## PdSe$_2$Br$_2$Cl$_4$ (space group P$\bar{1}$), at 6 GPa
PET-OMAD-S+D3(BJ) (machine-learned potential) results
remark: doubtful: the cells may differ in a second way, such as a distortion that only some of them made, so their differences needn't come from the stated change
lowest ω$_{opt}$(Γ) (< 0 if imaginary): 55.49 cm^-1

## ZrNi2P2 (space group P-3m1)
PET-OMAD-S (machine-learned potential) results
lowest ω$_{opt}$(Γ) (< 0 if imaginary): 141.5 cm^-1

## ordered Mg$_{0.75}$Zn$_{0.25}$Se$_{0.25}$Te$_{0.75}$ (space group Cm), +0.75% biaxial strain in the (100) plane
DFT (PBEsol) results
lowest ω$_{opt}$(Γ) (< 0 if imaginary): 38.33 cm^-1

## BiInS$_3$ (space group P2$_1$/m), -0.8% biaxial strain in the (010) plane
r2SCAN meta-GGA results
lowest ω$_{opt}$(Γ) (< 0 if imaginary): 40.00 cm^-1
average ε$_∞$: 8.674
n$_{avg}$ (long-wavelength limit, mean over directions): 2.945

## Nb$_5$Ir (space group Cmmm), on the lattice of V5Ir
HSE06 hybrid DFT results
lowest ω$_{opt}$(Γ) (< 0 if imaginary): 170.2 cm^-1

## Nb2W2RuC5 (space group P3m1)
DFT (PBEsol) results
lowest ω$_{opt}$(Γ) (< 0 if imaginary): 84.73 cm^-1
phonon-limited basal-plane resistivity at 300 K: 23.68 micro-ohm cm
phonon-limited resistivity along the c axis at 300 K: 275.9 micro-ohm cm
λ: 0.329
electronic MFP λ$_e$ (T = 300 K): 5.365 nm

## ordered CsMgP$_{0.5}$Sb$_{0.5}$ (space group P4mm)
PET-MAD-S 1.6 (machine-learned potential) results
lowest ω$_{opt}$(Γ) (< 0 if imaginary): 54.99 cm^-1
average κ$_L$ at 300 K: 1.776 W m⁻¹ K⁻¹
phonon thermal conductivity κ$_{ph}$ in the plane normal to c at 300 K: 2.326 W m⁻¹ K⁻¹
lattice thermal conductivity κ$_L$ along c at 300 K: 0.675 W m⁻¹ K⁻¹
isotopically pure lattice thermal conductivity κ$_{pure}$ at 300 K, averaged over x, y and z: 1.793 W m⁻¹ K⁻¹

## ordered Zn$_{0.5}$Cd$_{0.5}$Se$_{0.5}$Te$_{0.25}$S$_{0.25}$ (space group P1)
DFT (PBEsol) results
lowest ω$_{opt}$(Γ) (< 0 if imaginary): 48.85 cm^-1